formula & symmetry & theory & volume per atom [Å³/atom] \\
\hline
Li4Ni3Mn(PO4)4 & No. 6 & r2SCAN+U & 10.1 \\